Computed values

AlCoMnSn (F-43m, #216) by PET-OMat-S (machine-learned potential) -> lowest optical phonon at the zone centre (negative if imaginary) 100.2 cm⁻¹
zinc-blende GaN, +2.4% uniaxial strain along [001] by GFN1-xTB (tight binding) -> lowest optical phonon at the zone centre (negative if imaginary) 402.7 cm⁻¹
InAl2BP4 (P3m1) by GFN1-xTB (tight binding) -> lowest optical phonon at the zone centre (negative if imaginary) 42.01 cm⁻¹
FePdPt2 (P4/mmm, #123) by PET-OMat-S (machine-learned potential) (remark: not the ground state) -> lowest optical phonon at the zone centre (negative if imaginary) 100.7 cm⁻¹
Ba2O6SnZr (P4/mmm, #123) by MACE-MPA-0 (machine-learned potential) -> lowest optical phonon at the zone centre (negative if imaginary) 79.59 cm⁻¹
InN2Sc (R-3m, #166) by GGA-PBEsol -> lowest optical phonon at the zone centre (negative if imaginary) 102.9 cm⁻¹, mean electronic relative permittivity 9.857
CHf2Si (R-3m, #166) by PET-OMAD-S (machine-learned potential) -> lowest optical phonon at the zone centre (negative if imaginary) 118.3 cm⁻¹
NbW (Cmmm, #65), +0.75% uniaxial strain along [010] by PET-OMat-S (machine-learned potential) -> lowest optical phonon at the zone centre (negative if imaginary) 155.2 cm⁻¹
HfO4Zr (I-4m2, #119) by GGA-PBEsol -> lowest optical phonon at the zone centre (negative if imaginary) 127.2 cm⁻¹, mean electronic relative permittivity 4.308, long-wavelength refractive index (mean over directions) 2.076, birefringence (extraordinary less ordinary index) -0.036
Ge5Si (Imm2, #44), -0.75% biaxial strain in the (001) plane by r²SCAN -> lowest optical phonon at the zone centre (negative if imaginary) 84.92 cm⁻¹
Ag2Cu7Ir2Ni (Pmm2, #25) by MACE-MPA-0 (machine-learned potential) -> lowest optical phonon at the zone centre (negative if imaginary) 64.00 cm⁻¹
Cs2I6Pd (I4/mmm, #139), -0.5% biaxial strain in the (001) plane by GGA-PBEsol -> lowest optical phonon at the zone centre (negative if imaginary) 13.16 cm⁻¹
AgLaZn (P-6m2, #187) by PET-OMat-S (machine-learned potential) -> lowest optical phonon at the zone centre (negative if imaginary) 95.75 cm⁻¹
LaNbO6Sn2 (Fm-3m, #225) by SevenNet-l3i5 (machine-learned potential) -> lowest optical phonon at the zone centre (negative if imaginary) -234.8 cm⁻¹
Ge3Si2C (I-4m2) by LDA -> lowest optical phonon at the zone centre (negative if imaginary) 88.03 cm⁻¹
tetradymite-type Sb2SeTe2, +1.5% biaxial strain in the (0001) plane by PBE+D3(BJ) -> lowest optical phonon at the zone centre (negative if imaginary) 49.14 cm⁻¹
GeN2Zn (R3m, #160), at 15 GPa by PET-MAD-S 1.6 (machine-learned potential) -> lowest optical phonon at the zone centre (negative if imaginary) 128.0 cm⁻¹
MoW6 (Fmmm, #69) by EAM (force field) -> lowest optical phonon at the zone centre (negative if imaginary) 56.77 cm⁻¹
Mo2Se3Te (P3m1, #156), +2.4% biaxial strain in the (0001) plane, other dimensions held by PBE+D3(BJ) -> lowest optical phonon at the zone centre (negative if imaginary) 27.71 cm⁻¹
P-AuBr by vdW-DF-C09 -> lowest optical phonon at the zone centre (negative if imaginary) 17.40 cm⁻¹
AuCu4Pd3 (Pmm2, #25) by EAM (force field) -> lowest optical phonon at the zone centre (negative if imaginary) 70.24 cm⁻¹
Co2NiPtSi4 (Pm, #6) by SevenNet-0 (machine-learned potential) -> lowest optical phonon at the zone centre (negative if imaginary) 97.18 cm⁻¹
TaNbP2 (Imm2) by r²SCAN -> lowest optical phonon at the zone centre (negative if imaginary) 161.0 cm⁻¹
Ba2AlTaO6 (P4/mmm), -1% biaxial strain in the (001) plane by GGA-PBEsol -> lowest optical phonon at the zone centre (negative if imaginary) 111.3 cm⁻¹, mean electronic relative permittivity 4.973
As5In6P (P3m1, #156) by r²SCAN -> lowest optical phonon at the zone centre (negative if imaginary) 29.22 cm⁻¹
alpha-OSn by rVV10 -> lowest optical phonon at the zone centre (negative if imaginary) 107.8 cm⁻¹
Ba2NbO6Sn (Pmm2, #25) by MACE-MPA-0 (machine-learned potential) (remark: doubtful) -> lowest optical phonon at the zone centre (negative if imaginary) 72.38 cm⁻¹
NZr (P63/mmc, #194) by LDA -> lowest optical phonon at the zone centre (negative if imaginary) 188.4 cm⁻¹
hcp Al by GGA-PBE -> lowest optical phonon at the zone centre (negative if imaginary) 134.6 cm⁻¹
LaCuOS (P4/nmm), +3% uniaxial strain along [110], other dimensions held by GGA-PBEsol -> lowest optical phonon at the zone centre (negative if imaginary) 58.27 cm⁻¹, mean electronic relative permittivity 7.565, long-wavelength refractive index (mean over directions) 2.751
TiTaC2 (P4/mmm) by GGA-PBE -> lowest optical phonon at the zone centre (negative if imaginary) 234.3 cm⁻¹
NbO8Ru3 (Cmmm, #65) by MACE-MPA-0 (machine-learned potential) -> lowest optical phonon at the zone centre (negative if imaginary) 89.26 cm⁻¹